Computed values

Neutral V(Pt) (site 1 of 4) in YZr2Pt9 in P4/mmm, No. 123 (24-atom supercell) was studied in GGA-PBEsol, where its density of states within about 0.4 eV of the Fermi level equals 0.362 states/eV per atom.
S(Se) in Y8SiTe3Se3 in R-3m, No. 166 (substituted fraction x = 1/6) was studied in OFR2, where its density of states within about 0.4 eV of the Fermi level equals 0.458 states/eV per atom.
Within r2SCAN meta-GGA, neutral Ge(Mn) in Mn2Ga2Ge in P-3m1, No. 164 (30-atom supercell) is found to have a density of states within about 0.4 eV of the Fermi level of 0.447 states/eV per atom, a spin polarisation near the Fermi level of -27.50 %, a net spin moment of the cell of 26.17 μB and a largest spin moment on one atom of 2.959 μB.
Within HSE06 hybrid DFT, Sr substituting for La (17-fold site) in La3Ru2Zn9 in C2/m (1 in 6) is found to have a density of states within about 0.4 eV of the Fermi level of 0.513 states/eV per atom.
Neutral Ir(Zn) in Ir2ZnGa in P4/mmm, No. 123 (32-atom supercell) was studied in GGA-PBEsol, where its density of states within about 0.4 eV of the Fermi level equals 0.372 states/eV per atom.
TaIrCu3Ni in R3m, No. 160 was studied in WC, where its density of states within about 0.4 eV of the Fermi level equals 0.610 states/eV per atom.
Within HSE06 hybrid DFT, Ba5TaN4F2 in Amm2, No. 38 is found to have a density of states within about 0.4 eV of the Fermi level of 0.167 states/eV per atom.
Within HISS, Si substituting for Sb in Hf5CuSb3 in P63/mcm (1 in 12) is found to have a density of states within about 0.4 eV of the Fermi level of 0.427 states/eV per atom.